Compound; System; Theory; Remark; Result
O/Cl-Ge(111) (one Cl atop every surface Ge, 1.6 O per nm²); reaction H2O(g) → O(surface) + H2(g), 1.25 nm² cell; r2SCAN+rVV10; "this method missed its lab check on metals; a rebuilt layer, which a real surface needn't reach"; ΔEr averaged over coverage from 0 to this value 0.59 eV
F-adsorbed Rh(100) (θ = 3.5 F/nm², initially adsorbate-free surface); reaction 1/2 F2(g) → F(surface), 1.15 nm² cell; r2SCAN+rVV10; "this method missed its lab check; its electronic state is in doubt"; "ΔEr averaged over coverage from 0 to this value -3.14 eV; avg. reaction energy, initial coverage 0.9 nm⁻², final coverage as stated -3.15 eV"